DFT results

At the r²SCAN+rVV10 level, Y,Ta-codoped polar orthorhombic ZrO2 (Pca2₁) with 3.12% Y and 3.12% Ta on the cation sites (stress-free, single Zr30YTaO64 special quasirandom structure, lowest-barrier path found without constraints for polarization reversal in 32 formula units) shows a volume per cation site at the transition state of 34.00 Å³ and a calculated band gap (at the transition state) of 4.4 eV.